| formula | space group | system | method | surface formation energy [J/m²] |
|---|---|---|---|---|
| silver bismuth fluoride Ag6BiF12 | P-1 | (010) facet, top layer half a plane of F, then Ag, half a plane of F and Ag | DFT (r2SCAN) | 0.34 |
| chalcopyrite ZnGeAs2 | - | (101) facet, top layer half a plane of As, then Zn, As and Ge | DFT (r2SCAN) | 0.77 |
| HfZr4TiSi4 | P4/m | (100) surface, ending in half a plane of Hf over Si | DFT (r2SCAN) | 2.19 |
| BeMgSi2P4 | I-4 | (100) facet, top layer 2 P, then MgBeSi2 | DFT (r2SCAN) | 0.97 |
| Sc6As2S | C2/m | (310) facet, top layer As, then Sc | DFT (r2SCAN) | 1.00 |
| yttrium copper phosphide YCuP2 | P4/nmm | (100) facet, top layer YCuP2, then YCuP2 | DFT (r2SCAN) | 1.42 |
| inverse spinel In2MgO4 | P4122 | (210) facet, top layer half a plane of Mg2O4, then MgIn3O4 | DFT (r2SCAN) | 1.42 |
| cobalt arsenide CoAs | Pnma | (011) facet, top layer As, then Co | DFT (r2SCAN) | 1.03 |